{"compound": "monoclinic AsMgPSi", "space_group": "Cc, No. 9", "method": "DFT (LDA)", "remark": "doubtful: it includes the strain energy of another functional's geometry", "formation energy [eV per atom]": -0.36}
{"compound": "monoclinic Al3As2GaPSb", "space_group": "Pm, No. 6", "method": "DFT (r2SCAN)", "formation energy [eV per atom]": -0.49}
{"compound": "plumboselite (O5Pb3Se)", "space_group": "Cmc21, No. 36", "method": "DFT (LDA)", "remark": "doubtful: it includes the strain energy of another functional's geometry", "formation energy [eV per atom]": -1.37}
{"compound": "monoclinic AsAuO6Sr2", "space_group": "C2/m, No. 12", "method": "AM05", "remark": "doubtful: it includes the strain energy of another functional's geometry", "formation energy [eV per atom]": -1.67}
{"compound": "Ca2Sb2O2Se3", "space_group": "C2/m", "method": "OFR2", "formation energy [eV per atom]": -1.55}
{"compound": "Li4Ba4Bi3Sb", "space_group": "I4mm", "method": "SevenNet-0 (machine-learned potential)", "formation energy [eV per atom]": -0.91}
{"compound": "cubic NiTi2", "space_group": "Fd-3m, No. 227", "method": "rev-vdW-DF2", "remark": "doubtful: it includes the strain energy of another functional's geometry", "formation energy [eV per atom]": -0.28, "experimental value": "formation enthalpy = -20 kcal/mol (298 K)"}
{"compound": "CdIn4Sb4S", "space_group": "R3m", "method": "SevenNet-0 (machine-learned potential)", "formation energy [eV per atom]": -0.20}
{"compound": "hexagonal AlCo3Hf2", "space_group": "P63/mmc, No. 194", "method": "hybrid DFT (HSE06)", "remark": "doubtful: it includes the strain energy of another functional's geometry", "formation energy [eV per atom]": -0.13}
{"compound": "tetragonal AgAs2LiRa", "space_group": "I-4m2, No. 119", "method": "DFT-PBEsol", "formation energy [eV per atom]": -0.65}
{"compound": "orthorhombic Au2GeS4Zn", "space_group": "Pmn21, No. 31", "method": "PBEsol+D3", "remark": "doubtful: it includes the strain energy of another functional's geometry", "formation energy [eV per atom]": -0.26}
{"compound": "rhombohedral Ga2InRhSc4", "space_group": "R-3m, No. 166", "method": "DFT (r2SCAN)", "formation energy [eV per atom]": -0.70}
{"compound": "orthorhombic Ba3O4Pb", "space_group": "Amm2, No. 38", "method": "SevenNet-l3i5+D3(BJ) (machine-learned potential)", "formation energy [eV per atom]": -2.28}
{"compound": "Ba3Ca", "space_group": "P4/mmm", "method": "hybrid DFT (HSE06)", "remark": "doubtful: it includes the strain energy of another functional's geometry", "formation energy [eV per atom]": 0.02}
{"compound": "monoclinic MoS2Se2W", "space_group": "P2/m, No. 10", "method": "rVV10", "formation energy [eV per atom]": -0.72}
{"compound": "ZrTe5", "space_group": "Cmcm", "method": "PET-OMat-S (machine-learned potential)", "remark": "doubtful: it includes the strain energy of another functional's geometry", "formation energy [eV per atom]": -0.50}